DFT results

r²SCAN ΔSCF on r²SCAN+rVV10 geometries predicts that a surface Ge atom (bonded to H and 2 Ge, and to S of the adsorbate; 0.1 Å above the adsorbate-free surface's top heavy atom) beside adsorbed atomic S on Si<sub>0.5</sub>Ge<sub>0.5</sub>(100)-(2×1) with the dangling bond of every dimer atom saturated by one H (coverage 0.82 × 10¹⁴ cm⁻²) (remark: its lab check passed, but had no case like this; one random arrangement of the alloy; a 3p hole stands in for the 3d one; a bond of the surface opens) has a Ge 3d5/2 binding energy (referenced to the vacuum level of the adsorbate-free surface, calibrated to one measured line) of 34.35 eV, a Ge 3d5/2 core-level shift with respect to the substrate line of 0.72 eV, an initial-state Ge 3d5/2 chemical shift referenced to the substrate signal of 0.39 eV and a core-hole screening contribution to the Ge 3d5/2 BE shift relative to the substrate signal of 0.33 eV.
r²SCAN ΔSCF on r²SCAN+rVV10 geometries predicts that a surface Ge atom (bonded to 3 Ge, and to Ga of the adsorbate; 0.2 Å below the adsorbate-free surface's top heavy atom; one of 2 alike) beside reacted GaEt3 (split into C4H10Ga (on Ge) and C2H5 (on Ge)) on bare (100)-oriented germanium surface with asymmetric dimers in a primitive (2×2) pattern (coverage 0.78 × 10¹⁴ cm⁻²) (remark: its lab check passed, but had no case like this; a 3p hole stands in for the 3d one; other products may be lower) has a Ge 3d5/2 binding energy (referenced to the vacuum level of the adsorbate-free surface, calibrated to one measured line) of 33.21 eV, a Ge 3d5/2 core-level shift with respect to the substrate line of -0.59 eV, an initial-state Ge 3d5/2 chemical shift referenced to the substrate signal of -0.58 eV and a core-hole screening contribution to the Ge 3d5/2 BE shift relative to the substrate signal of -0.01 eV.